DFT results

formula	space group	case	theory	volume per atom [Å³ per atom]
RuAl2	Fddd	-	DFT (PBE)	14.0
ordered Mg0.5Zn0.5O	R-3m	-2% biaxial strain in the (0001) plane	RPBE	9.9
Hf5C2N3	I4/mmm	-	DFT (PBE)	11.9
Ge2Sc2Te5	P-3m1	P-3m1 order with 14% unlike pairs	rev-vdW-DF2	28.6